First-principles data

r2SCAN+D3(BJ) gives HfZrTi2S8 [#156] a CBM effective mass of 0.93 m₀.
MGGAC gives K2TiTeO6 [#225] a CBM effective mass of 0.45 m₀.
GGA-PBEsol gives GeSi6C7 [#119] (remark: doubtful) a CBM effective mass of 0.32 m₀.
WC gives LiNbPtCd [#216] a CBM effective mass of 0.24 m₀.
rVV10 predicts that TaNb2S6H3 [#8] (remark: doubtful) has a CBM effective mass of 0.66 m₀.
MS-B86bl predicts that Cs2K2OCl2 [#139] has a CBM effective mass of 0.47 m₀.
HSE gives K2NaAsBr2Cl4 [#139] a CBM effective mass of 0.51 m₀.
GGA-PBEsol gives PbMgSSe [#160] a CBM effective mass of 0.27 m₀.